monoclinic hafnium dioxide, interstitial N (Nᵢ), charge +2, spin 1/2, about C1 symmetry, nucleus: O with 1 N at 1.35 Å and 3 Hf at 2.21 to 2.43 Å, 1.35 Å from the atom with the most spin
functional: r2SCAN on HSE06 geometries
remark: in a test radical the isotropic part was over 25% off the all-electron value
isotropic hyperfine parameter a for ¹⁷O: -25.6 MHz
uniaxial hyperfine constant b of the oxygen-17 nucleus (A∥ = a + 2b): -26.0 MHz

gas-phase ion-pair formation e⁻ + TaMeCl4 → TaMeCl3⁺ + Cl⁻ + e⁻
functional: PBE0-D3(BJ)//ωB97X-D3(BJ)
remark: not checked against measurements
0 K thermochemical limit for the reaction: 7.11 eV

a single Co adatom on Cu(111) with a quarter monolayer of S
functional: DFT (PBEsol)
remark: the same calculation in r2SCAN+rVV10 missed its lab check on metal adatoms; the added element's arrangement is assumed
adsorption energy referenced to the isolated gas-phase atom (negative if bound): -4.912 eV

NO adsorbed on Si-terminated C54-TiSi2(111)
functional: r2SCAN+rVV10//rev-vdW-DF2
remark: the same calculation in rev-vdW-DF2 missed its lab check on binding energies
harmonic Gibbs free energy of adsorption at 10 Pa and 200 °C: -1.30 eV
harmonic Gibbs free energy of adsorption at 10 Pa and 300 °C: -1.03 eV
harmonic Gibbs free energy of adsorption at 10 Pa and 400 °C: -0.77 eV

first intermediate in the aqueous cleavage of the Si-N bond of Si(NHSiH3)F2-NHSiH3 (a cluster model of silicon nitride) by water, 3 further explicit waters, in pure water, associative path; at this point: adduct
functional: ωB97M-V/SMD//B3LYP-D4
bond order (Wiberg) of the Si–N linkage to the departing fragment: 0.73
q_IAO(central Si): 1.87 e
net atomic charge of the leaving N from IAO population analysis: -1.18 e
WBI(Si–O, new bond): 0.40

gas-phase dissociative ionization e⁻ + CoCp(N2) → CoCp + N2⁺ + 2 e⁻
functional: PBE0-D3(BJ)//ωB97X-D3(BJ)
remark: not checked against measurements
0 K thermochemical limit for the reaction: 16.89 eV

elementary step *CH₃CCHC → *CH₂CCHC + *H on the Ni/Si-terminated (010) facet of NiSi in the cell setting with b < a < c
functional: optB88-vdW//rev-vdW-DF2
remark: the same calculation in rev-vdW-DF2 missed its lab check
activation energy from the adsorbed reactant: 1.04 eV

gaseous Zr(NMe2)⁻, triplet, anion of: (dimethylamido)zirconium
functional: ωB97M-V//ωB97X-D3(BJ)
remark: the singlet is spin-contaminated, so the true gap is probably about twice this
singlet–triplet splitting ΔE_ST (singlet minus triplet, no ZPE): 0.25 eV